Computed values

r²SCAN predicts that tetragonal MoIr8 (I4/mmm) has a density of states within about 0.2 eV of the Fermi level of 0.737 states/eV per atom.
HSE03 gives the (100) surface of Mn5Co (Cmmm) (3.5 Å film) a density of states within about 0.2 eV of the Fermi level of 0.366 states/eV per atom, a spin polarisation near the Fermi level of -15.03 % and a largest spin moment on one atom of 4.071 μB.